La4Th (I4/m, #87) by linear response in PBEsol -> electron-phonon coupling λ 1.72
PdPtAl2 (Fm-3m, #225) by linear response in PBEsol -> electron-phonon coupling λ 0.66